Computed values

When Cu2C3N3H3I2 [Cmc21] is calculated with r²SCAN, the mean Bader basin volume (Cu) is 15.7 Å³, the mean Bader basin volume (C) is 7.8 Å³, the mean Bader basin volume (N) is 14.6 Å³, the mean Bader basin volume (H) is 6.3 Å³ and the mean Bader basin volume (I) is 43.1 Å³. We ran r2SCAN+rVV10 on trigonal GaSiS₃ [P3̄1m] and found that its mean Bader basin volume (Ga) is 10.9 Å³, its mean Bader basin volume (Si) is 6.8 Å³ and its mean Bader basin volume (S) is 26.9 Å³. We ran r²SCAN on triclinic LiTl₂AgF₈ [P1̄] and found that its mean Bader basin volume (Li) is 3.6 Å³, its mean Bader basin volume (Tl) is 14.8 Å³, its mean Bader basin volume (Ag) is 18.5 Å³ and its mean Bader basin volume (F) is 14.1 Å³. When triclinic TaTeO₅ [P1] is calculated with r²SCAN, the mean Bader basin volume (Ta) is 9.4 Å³, the mean Bader basin volume (Te) is 11.3 Å³ and the mean Bader basin volume (O) is 13.2 Å³. We ran r²SCAN on tetragonal Nb₆PtGa [I4/mmm] and found that its mean Bader basin volume (Nb) is 16.4 Å³, its mean Bader basin volume (Pt) is 22.6 Å³ and its mean Bader basin volume (Ga) is 16.9 Å³. When orthorhombic Sr₂GaSnSe₅ [Cmc2₁] is calculated with r2SCAN+rVV10, the mean Bader basin volume (Sr) is 19.3 Å³, the mean Bader basin volume (Ga) is 14.4 Å³, the mean Bader basin volume (Sn) is 20.1 Å³ and the mean Bader basin volume (Se) is 33.1 Å³. We ran r²SCAN on CsLiBaF4 [Cmcm] and found that its mean Bader basin volume (Cs) is 30.1 Å³, its mean Bader basin volume (Li) is 3.1 Å³, its mean Bader basin volume (Ba) is 24.4 Å³ and its mean Bader basin volume (F) is 15.3 Å³. When orthorhombic Ba₆Au₅ [Immm] is calculated with r²SCAN, the mean Bader basin volume (Ba) is 30.3 Å³ and the mean Bader basin volume (Au) is 39.7 Å³. When tetragonal CsNa₂Cd₂F₇ [I4/mmm] is calculated with r²SCAN, the mean Bader basin volume (Cs) is 32.6 Å³, the mean Bader basin volume (Na) is 7.9 Å³, the mean Bader basin volume (Cd) is 14.1 Å³ and the mean Bader basin volume (F) is 16.0 Å³. When Y6Pd2In [Immm] is calculated with r²SCAN, the mean Bader basin volume (Y) is 22.1 Å³, the mean Bader basin volume (Pd) is 32.8 Å³ and the mean Bader basin volume (In) is 45.7 Å³. When orthorhombic MgB₁₂C₂ [Imma] is calculated with r²SCAN, the mean Bader basin volume (Mg) is 5.2 Å³, the mean Bader basin volume (B) is 6.6 Å³ and the mean Bader basin volume (C) is 12.1 Å³. When monoclinic Fr₂GeS₄ [C2/m] is calculated with r2SCAN+rVV10, the mean Bader basin volume (Fr) is 42.9 Å³, the mean Bader basin volume (Ge) is 13.3 Å³ and the mean Bader basin volume (S) is 32.5 Å³. When monoclinic Sr₂AgGa [P2₁/m] is calculated with r²SCAN, the mean Bader basin volume (Sr) is 23.7 Å³, the mean Bader basin volume (Ag) is 38.2 Å³ and the mean Bader basin volume (Ga) is 40.5 Å³. We ran r²SCAN on monoclinic BaSr₃Zr₄O₁₂ [Pm] and found that its mean Bader basin volume (Ba) is 21.8 Å³, its mean Bader basin volume (Sr) is 16.7 Å³, its mean Bader basin volume (Zr) is 9.9 Å³ and its mean Bader basin volume (O) is 14.3 Å³. We ran r²SCAN on LaCu [Cmcm] and found that its mean Bader basin volume (La) is 26.6 Å³ and its mean Bader basin volume (Cu) is 23.4 Å³. We ran r²SCAN on Hf2TiNi2Rh2As4 [Pm] and found that its mean Bader basin volume (Hf) is 13.1 Å³, its mean Bader basin volume (Ti) is 10.4 Å³, its mean Bader basin volume (Ni) is 12.6 Å³, its mean Bader basin volume (Rh) is 18.2 Å³ and its mean Bader basin volume (As) is 19.7 Å³. We ran r²SCAN on monoclinic SnSi₂S₆ [C2/c] and found that its mean Bader basin volume (Sn) is 18.2 Å³, its mean Bader basin volume (Si) is 5.9 Å³ and its mean Bader basin volume (S) is 31.0 Å³. When orthorhombic Ca₂Ag₄Al₅ [Immm] is calculated with r²SCAN, the mean Bader basin volume (Ca) is 14.3 Å³, the mean Bader basin volume (Ag) is 25.9 Å³ and the mean Bader basin volume (Al) is 18.1 Å³. We ran r²SCAN on V2FeRh3 [Cmmm] and found that its mean Bader basin volume (V) is 9.6 Å³, its mean Bader basin volume (Fe) is 11.0 Å³ and its mean Bader basin volume (Rh) is 16.6 Å³. We ran r2SCAN+rVV10 on orthorhombic BaSm₂S₄ [Pnma] and found that its mean Bader basin volume (Ba) is 26.0 Å³, its mean Bader basin volume (Sm) is 17.9 Å³ and its mean Bader basin volume (S) is 31.0 Å³. We ran r²SCAN on orthorhombic Sc₅As₄Te [Immm] and found that its mean Bader basin volume (Sc) is 11.3 Å³, its mean Bader basin volume (As) is 30.8 Å³ and its mean Bader basin volume (Te) is 34.8 Å³. We ran r2SCAN+U on rhombohedral NiSc₂SnO₆ [R3] and found that its mean Bader basin volume (Ni) is 9.3 Å³, its mean Bader basin volume (Sc) is 8.5 Å³, its mean Bader basin volume (Sn) is 10.1 Å³ and its mean Bader basin volume (O) is 13.0 Å³. When monoclinic Ag₂ZrTe₃ [C2/m] is calculated with r2SCAN+rVV10, the mean Bader basin volume (Ag) is 21.7 Å³, the mean Bader basin volume (Zr) is 15.2 Å³ and the mean Bader basin volume (Te) is 36.0 Å³. We ran r²SCAN on RuZnGe4 [I4/mcm] and found that its mean Bader basin volume (Ru) is 16.6 Å³, its mean Bader basin volume (Zn) is 12.3 Å³ and its mean Bader basin volume (Ge) is 17.1 Å³. We ran r2SCAN+rVV10 on monoclinic FeTaTe₃ [P2₁/m] and found that its mean Bader basin volume (Fe) is 13.7 Å³, its mean Bader basin volume (Ta) is 15.4 Å³ and its mean Bader basin volume (Te) is 34.9 Å³. When monoclinic Cs₂Sr₂USe₆ [C2/m] is calculated with r2SCAN+rVV10, the mean Bader basin volume (Cs) is 39.5 Å³, the mean Bader basin volume (Sr) is 19.8 Å³, the mean Bader basin volume (U) is 18.8 Å³ and the mean Bader basin volume (Se) is 40.8 Å³. We ran r²SCAN on monoclinic Ba₂HgWO₆ [C2/m] and found that its mean Bader basin volume (Ba) is 22.9 Å³, its mean Bader basin volume (Hg) is 16.9 Å³, its mean Bader basin volume (W) is 8.5 Å³ and its mean Bader basin volume (O) is 13.3 Å³. When tetragonal Ti₂Ni₉Pd [P4/mmm] is calculated with r²SCAN, the mean Bader basin volume (Ti) is 8.8 Å³, the mean Bader basin volume (Ni) is 11.8 Å³ and the mean Bader basin volume (Pd) is 14.7 Å³. When TlAg2CoF8 [P2/m] is calculated with r2SCAN+U, the mean Bader basin volume (Tl) is 16.2 Å³, the mean Bader basin volume (Ag) is 18.7 Å³, the mean Bader basin volume (Co) is 7.6 Å³ and the mean Bader basin volume (F) is 14.8 Å³. When monoclinic BaSr₅As₄ [C2/m] is calculated with r2SCAN+rVV10, the mean Bader basin volume (Ba) is 29.1 Å³, the mean Bader basin volume (Sr) is 22.2 Å³ and the mean Bader basin volume (As) is 48.2 Å³. We ran r²SCAN on rhombohedral YHfPd₂ [R3̄m] and found that its mean Bader basin volume (Y) is 15.5 Å³, its mean Bader basin volume (Hf) is 16.5 Å³ and its mean Bader basin volume (Pd) is 25.4 Å³. We ran r²SCAN on cubic thallous borohydride (TlBH₄) [F4̄3m] and found that its mean Bader basin volume (Tl) is 31.9 Å³, its mean Bader basin volume (B) is 4.1 Å³ and its mean Bader basin volume (H) is 10.1 Å³.